1. TaNb3PN3 [Cm]: MS0 (remark: doubtful: it includes the strain energy of another functional's geometry) formation energy -0.90 eV/atom
2. Pb2ScNbO6 [P4/mmm]: HSE06 formation energy -2.29 eV/atom
3. Ti6HfAl [P-6m2]: HSE06 formation energy -0.06 eV/atom
4. double perovskite LiLa2RuO6: BLYP (remark: not the ground state; doubtful: it includes the strain energy of another functional's geometry) formation energy -2.57 eV/atom
5. In2GaAlSb3P [Cm]: r²SCAN+D3(BJ) formation energy -0.24 eV/atom
6. CaGa2Se4 [P-42m]: PBEsol formation energy -0.87 eV/atom
7. BaPdP [P-6m2]: PBEsol formation energy -0.98 eV/atom
8. Zr2TiAl [Fm-3m]: HSE06 (remark: doubtful) formation energy -0.30 eV/atom